DFT results

CaIrO3-type magnesium metasilicate, Ni-for-Si substitution (Ni_Si), 1 out of 6 | PBEsol | theoretical widest gap near the Fermi level: 3.338 eV | theoretical gap between filled and empty levels: 0.990 eV [experimental value: undoped MgSiO3 (enstatite, Pbca): band gap 8.8 eV (300 K, normal-incidence specular reflectance)]
YCo2Si2 in I4/mmm, (100) surface, 7.7 Å film | LDA (remark: doubtful: it includes the strain energy of another functional's geometry) | surface energy: 2.45 J/m²
ZrSi2O6 in C2/c, As-for-O substitution (As_O) (site 3 of 3), 1 out of 24 | AM05 | theoretical gap between filled and empty levels: 0.880 eV
In2GaTeSe2, neutral Ga monovacancy (V_Ga) (next to 1 In, 2 Se and 1 Te) in a sheet, supercell size: 36 atoms | r2SCAN | height between the outermost atoms: 5.600 Å | mean outward shift of the defect site's first shell of neighbours: -0.184 Å | largest shift of a host atom: 1.279 Å
TaNb2W5 in I4/mmm, neutral Nb monovacancy (V_Nb), supercell size: 32 atoms | HSE06 | density of states within about 0.4 eV of the Fermi level: 0.509 states/eV per atom
V7Pt in I4/mmm, Nb-for-vanadium substitution (Nb_V) (next to 4 Pt and 10 V), 1 out of 28 | r2SCAN | density of states within about 0.4 eV of the Fermi level: 0.861 states/eV per atom
Nb5As4 in I4/m, Cr-for-Nb substitution (Cr_Nb) (12-fold site), 1 out of 15 | r2SCAN | density of states within about 0.4 eV of the Fermi level: 0.417 states/eV per atom
Ag2Al2STe3 in C2 | OFR2 | mean electron effective mass: 0.16 electron masses